DFT results

Within r²SCAN+U fit to orders, orthorhombic iron(III) oxyfluoride (Pca2$_{1}$, orthorhombic) (transition: Néel) is found to have a paramagnetic Curie temperature θ$_{p}$ by total-energy mapping of magnetic orders of -1192 K, a spin-wave bandwidth (total-energy mapping method) of 87 meV and a magnon velocity from energy mapping of 23.9 km s⁻¹. Within r²SCAN+U fit to orders, rhombohedral CrFeO$_{3}$ (R3c, rhombohedral) (transition: Néel) is found to have a paramagnetic Curie temperature θ$_{p}$ by total-energy mapping of magnetic orders of -777 K.